Simulation summary

Task: estimate the GGA-PBEsol result for tetragonal Al5Pt in P4/mmm.
Answer: density of states within about 0.2 eV of the Fermi level 0.397 states/eV per atom

Q: What does PBE+D3(BJ) give for beta-Sn in I41/amd (+2.4% biaxial strain in the (001) plane)?
A: The resistivity times mean free path, ρλ (in the basal plane) is 7.693 10⁻¹⁶ Ω m², the resistivity times mean free path, ρλ (along c) is 9.126 10⁻¹⁶ Ω m² and the mean in-plane stress, positive in tension is 1.806 GPa.